Calculated properties

When Mg3Cd2 (C2/m) is calculated with r2SCAN, the D$_{calc}$ is 4.401 g/cm³, the average nearest-neighbor distance is 2.857 Å and the average distance from Cd to its 10 nearest neighbors is 3.000 Å.